DFT results

## CaTa2O6 [C2/m]
GGA-PBEsol results
bulk modulus: 104 GPa

## Br6Cu2Te [R-3, #148], -1.2% uniaxial deformation along [1-100]
r2SCAN+D3(BJ) results
energy relative to the unstrained cell: 0.423 meV/atom
uniaxial stress, positive in tension: -0.407 GPa

## AsP5 [Cm, #8]
r2SCAN+D3(BJ) results
formation energy: 0.03 eV/atom

## AlNbO6Sr2 [I4/m, #87]
BEEF-vdW results
remark: doubtful
elastic Debye temperature: 633.1 K

## LiSe8 [P-1, #2]
rVV10 results
lowest optical phonon at the zone centre (negative if imaginary): 28.03 cm⁻¹

## AgRh2Ru [P4/mmm, #123]
GGA-PBEsol results
phonon-limited resistivity at 300 K: 9.9 μΩ cm

## AsGa3InSb3 [Cm, #8]
HISS+SOC results
volume: 23.1 Å³/atom

## cubic perovskite BaNbO3, under 5 GPa
r²SCAN results
bulk modulus: 207 GPa

## Al3NP2 [Imm2, #44]
PBEsol+D3 results
volume: 16.4 Å³/atom

## Al2GaInN4 [Amm2, #38]
HSE06 results
lowest optical phonon at the zone centre (negative if imaginary): 117.0 cm⁻¹

## Hg2SSeSnTe [P21, #4]
HSE06 results
calculated band gap: 1.48 eV

## As6Mg4PV [Cm, #8]
r²SCAN results
mean distance from P to its 4 nearest neighbours: 2.299 Å
mean distance from V to its 4 nearest neighbours: 2.357 Å

## BeZnGe2P2As2 [P1]
HSE06 results
calculated band gap: 1.60 eV

## Ba2SrAs2O8 [R-3m]
vdW-DF3-opt2 results
volume: 15.3 Å³/atom

## Cd2MgO3SZn [Pm, #6], -0.8% uniaxial deformation along [010]
HSE12s results
lowest optical phonon at the zone centre (negative if imaginary): 67.74 cm⁻¹

## IrMoTaV [F-43m, #216]
r²SCAN results
volume: 15.1 Å³/atom